DFT-r2SCAN run on Cs2ZnZr2F12·6H2O (P21/c) finished: 2p-projected electron count per O site in the occupied bands = 5.1, centre of gravity of the occupied O 2p states with respect to the top of the valence band = -3.32 eV, 1s-projected electron count per H site in the occupied bands = 0.3, centre of gravity of the occupied H 1s states with respect to the top of the valence band = -6.39 eV, 2p-projected electron count per F site in the occupied bands = 5.6, centre of gravity of the occupied F 2p states with respect to the top of the valence band = -2.37 eV
DFT-r2SCAN run on ScRh4Sn6 (I-42m) finished: 3d-projected electron count per Sc site in the occupied bands = 1.6, centre of gravity of the occupied Sc 3d states with respect to the Fermi energy = -2.12 eV, 4d-projected electron count per Rh site in the occupied bands = 8.5, centre of gravity of the occupied Rh 4d states with respect to the Fermi energy = -3.08 eV, 5s-projected electron count per Sn site in the occupied bands = 1.4, centre of gravity of the occupied Sn 5s states with respect to the Fermi energy = -8.00 eV
DFT-r2SCAN run on LiAc2PtO6 (P21/c) finished: 2p-projected electron count per O site in the occupied bands = 4.8, centre of gravity of the occupied O 2p states with respect to the Fermi energy = -2.68 eV
DFT-r2SCAN run on Li₉Al₄Sn₅ (#164) finished: 3p-projected electron count per Al site in the occupied bands = 2.3, centre of gravity of the occupied Al 3p states with respect to the Fermi energy = -3.81 eV, 5s-projected electron count per Sn site in the occupied bands = 1.4, centre of gravity of the occupied Sn 5s states with respect to the Fermi energy = -7.62 eV, 5p-projected electron count per Sn site in the occupied bands = 3.3, centre of gravity of the occupied Sn 5p states with respect to the Fermi energy = -2.94 eV
DFT-r2SCAN run on La₂Pt₃Zn (#69) finished: 3d-projected electron count per Zn site in the occupied bands = 9.9, centre of gravity of the occupied Zn 3d states with respect to the Fermi energy = -7.51 eV
DFT-r2SCAN run on SrRh₂Zn₂ (#139) finished: 4d-projected electron count per Rh site in the occupied bands = 8.9, centre of gravity of the occupied Rh 4d states with respect to the Fermi energy = -1.67 eV, 3d-projected electron count per Zn site in the occupied bands = 10, centre of gravity of the occupied Zn 3d states with respect to the Fermi energy = -6.86 eV
DFT-r2SCAN run on Y₅PtAu₄ (#123) finished: 4d-projected electron count per Y site in the occupied bands = 2.1, centre of gravity of the occupied Y 4d states with respect to the Fermi energy = -2.69 eV, 5d-projected electron count per Pt site in the occupied bands = 9.0, centre of gravity of the occupied Pt 5d states with respect to the Fermi energy = -3.40 eV, 5d-projected electron count per Au site in the occupied bands = 9.6, centre of gravity of the occupied Au 5d states with respect to the Fermi energy = -5.06 eV
DFT-r2SCAN run on TiNbVW (#216) finished: 5d-projected electron count per W site in the occupied bands = 5.0, centre of gravity of the occupied W 5d states with respect to the Fermi energy = -2.03 eV
DFT-r2SCAN run on ZnMn₄N₃ (#194) finished: 3d-projected electron count per Zn site in the occupied bands = 10, centre of gravity of the occupied Zn 3d states with respect to the Fermi energy = -7.46 eV, 3d-projected electron count per Mn site in the occupied bands = 5.3, centre of gravity of the occupied Mn 3d states with respect to the Fermi energy = -3.60 eV, 2p-projected electron count per N site in the occupied bands = 4.4, centre of gravity of the occupied N 2p states with respect to the Fermi energy = -5.36 eV
DFT-r2SCAN run on Ni₂AgIn₂ (#127) finished: 5p-projected electron count per In site in the occupied bands = 2.4, centre of gravity of the occupied In 5p states with respect to the Fermi energy = -3.59 eV
DFT-r2SCAN run on Mg3In (R-3m) finished: 5s-projected electron count per In site in the occupied bands = 1.7, centre of gravity of the occupied In 5s states with respect to the Fermi energy = -5.65 eV, 5p-projected electron count per In site in the occupied bands = 3.6, centre of gravity of the occupied In 5p states with respect to the Fermi energy = -2.56 eV
DFT-r2SCAN run on Tm(SO₄)(OH) (#14) finished: 5d-projected electron count per Tm site in the occupied bands = 1.2, centre of gravity of the occupied Tm 5d states with respect to the top of the valence band = -3.77 eV, 1s-projected electron count per H site in the occupied bands = 0.3, centre of gravity of the occupied H 1s states with respect to the top of the valence band = -5.20 eV, 3p-projected electron count per S site in the occupied bands = 1.2, centre of gravity of the occupied S 3p states with respect to the top of the valence band = -6.26 eV
DFT-r2SCAN run on CaEuPb2 (P4/mmm) finished: 5d-projected electron count per Eu site in the occupied bands = 1.7, centre of gravity of the occupied Eu 5d states with respect to the Fermi energy = -2.77 eV, 4f-projected electron count per Eu site in the occupied bands = 6.9, centre of gravity of the occupied Eu 4f states with respect to the Fermi energy = -0.57 eV, 6s-projected electron count per Pb site in the occupied bands = 1.6, centre of gravity of the occupied Pb 6s states with respect to the Fermi energy = -8.58 eV
DFT-r2SCAN run on Ra₂TcF₈ (#12) finished: 4d-projected electron count per Tc site in the occupied bands = 4.5, centre of gravity of the occupied Tc 4d states with respect to the top of the valence band = -3.25 eV, 2p-projected electron count per F site in the occupied bands = 5.7, centre of gravity of the occupied F 2p states with respect to the top of the valence band = -3.54 eV
r2SCAN+rVV10 run on Tl₂PuTe₂O₈ (#2) finished: 5f-projected electron count per Pu site in the occupied bands = 4.8, centre of gravity of the occupied Pu 5f states with respect to the top of the valence band = -2.03 eV, 5s-projected electron count per Te site in the occupied bands = 1.3, centre of gravity of the occupied Te 5s states with respect to the top of the valence band = -8.36 eV, 5p-projected electron count per Te site in the occupied bands = 1.9, centre of gravity of the occupied Te 5p states with respect to the top of the valence band = -4.20 eV
DFT-r2SCAN run on Pd₂SnGe (#31) finished: 4d-projected electron count per Pd site in the occupied bands = 9.3, centre of gravity of the occupied Pd 4d states with respect to the Fermi energy = -3.81 eV, 5s-projected electron count per Sn site in the occupied bands = 1.4, centre of gravity of the occupied Sn 5s states with respect to the Fermi energy = -7.65 eV, 5p-projected electron count per Sn site in the occupied bands = 2.5, centre of gravity of the occupied Sn 5p states with respect to the Fermi energy = -3.64 eV